Simulation summary

As measured, CuSe (P63/mmc) has a formation enthalpy of -39.5 kJ/mol (α, 298.15 K, direct synthesis calorimetry). At the DFT (LDA) level, klockmannite CuSe in P6₃/mmc, #194 (remark: doubtful: it includes the strain energy of another functional's geometry) shows an enthalpy of formation of -0.08 eV/atom.